Simulation summary

formula  space group  case  theory  remark  result
MgRhPdZn (110)  F-43m, #216  film thickness 8.6 Å  HSE  -  calculated electronic band gap 0.00 eV
U2SbAsSe2  P21/m  (010) surface, 8.0 Å film  LDA  -  calculated electronic band gap 0.00 eV
Ta2Mo3  I4/mmm, #139  Re_Mo defect (14-fold site), 1/15 substitution  optB86b-vdW  doubtful: it includes the strain energy of another functional's geometry  substitutional energy -0.35 eV
SrRhGa3  I4mm  (100) surface, 13.0 Å film  mBEEF  -  DOS near EF (about ±0.2 eV) 0.532 states/eV per atom
CsCl-type RhIn  Pm-3m  Hf substituting for Rh, 1 in 16  r²SCAN  -  DOS near EF (about ±0.4 eV) 0.498 states/eV per atom
LaScP  I4/mmm  -  GGA-PBEsol  -  E_form -1.09 eV per atom
PdNiF6 (11-20)  R-3, #148  film thickness 7.4 Å  HSE  -  mean distance to the closest neighbouring atom 1.908 Å; distance between the top and bottom atomic planes of the slab 7.413 Å; minimum interatomic distance 1.852 Å
SiWO5  C2/c  -  HSE  -  calculated largest eigenvalue gap in the neighborhood of the Fermi level 3.849 eV; calculated gap between the highest occupied and lowest unoccupied levels 3.849 eV
MgRhIn2  Cmcm  (001) surface, 8.4 Å film  HSEsol  -  work function Φ 3.80 eV
TaW3S4Se4  Pmm2, #25  V_Se[0] defect (next to 3 W), supercell size: 24 atoms, reference: pure elements  revTPSS  doubtful: it includes the strain energy of another functional's geometry  formation energy E_f 3.40 eV
Hg3Zn2Se2Te3  Cm  (010) surface, 8.7 Å film  HSEsol  -  EA 4.03 eV
TaPt9Ga2  P4/mmm, #123  V_Ga[0] defect, simulation box of 24 atoms  v2-sregTM  -  DOS near EF (about ±0.4 eV) 0.566 states/eV per atom
Y4AgZn  P4/mmm  (110) surface, 5.0 Å film  r²SCAN  -  work function Φ 3.05 eV
Yb4Rh7Sb6  Im-3m, #229  Ag_Rh defect (6-fold site), 1/14 substitution  HSE  -  DOS near EF (about ±0.4 eV) 0.261 states/eV per atom
GaAl3N4  P-1  neutral Al vacancy (site 2 of 3), 32-atom cell  GGA-PBEsol  doubtful: it relaxed to a cell whose proportions differ from the given one's by over 8%  net magnetic moment of the simulation cell (spin only) 1.214 Bohr magnetons; largest on-site spin moment 0.127 Bohr magnetons
Ag4BiSb  F-43m, #216  Ge_Bi defect, 1/4 substitution  r²SCAN  -  cell length a 7.977 Å; average bond length at the dopant site (16 nearest neighbors) 3.254 Å; ΔV_atom/V_atom -0.453 %